Calculated properties

## L12 Al3Zr(111) roughened by a half-monolayer strip of its own atoms between two straight steps, step separation ~15.0 Å, 174 Å² surface supercell
PBEsol + Boltzmann transport results
remark: the same calculation in r2SCAN missed its lab check on pure metals
diffuseness 1 - p of electron scattering (share of drift momentum lost, 0 if specular): 0.642
added resistivity times thickness per surface of a thick film (averaged over current directions): 11.06 μΩ cm nm
added resistivity times thickness per surface of a thick film (current along [10-1], parallel to the steps): 9.45 μΩ cm nm
added resistivity times thickness per surface of a thick film (current along [1-21], across the steps): 12.70 μΩ cm nm